Simulation summary

Crystal, Space group, Case, Method, Calculated bandgap energy [eV], experiment
Cs2SiS3, C2/m, -1.5% uniaxial strain along [010], r2SCAN meta-GGA, 3.4, -
CdZrSeO6, P312, on the lattice of CdTiSeO6, LAK, 2.3, -
t-HfO2, -, +3% biaxial strain in the (110) plane, B1WC, 6.0, unstrained HfO2 (amorphous): band gap = 5.7 eV (electron energy loss spectroscopy)
BaTiF6, Fm-3m, -, HSE06 hybrid DFT, 7.2, -
CaTlInCl4, Cm, -, WC, 3.2, -
MgV2I6, C2/m, -, HISS, 4.6, -
rutile SnO2, P42/mnm, -, evGW@r2SCAN, 3.7, band gap = 3.6 eV (tetragonal)
ordered Sn0.5Si0.5O2, I-4, -2.4% uniaxial strain along [100], r2SCAN meta-GGA, 3.9, -
TaPd2, Immm, "-2.25% biaxial strain in the (100) plane, other dimensions held", r2SCAN meta-GGA, 0.0, -
NaLi2Se3S6, Imm2, -, HSE06 hybrid DFT, 0.0, -
ordered Hf0.5Zr0.5SeS0.25Te0.75, Pm, -, HSE06+D3(BJ), 0.0, -
In2Ge2S7, Fd-3m, -, TM, 0.0, -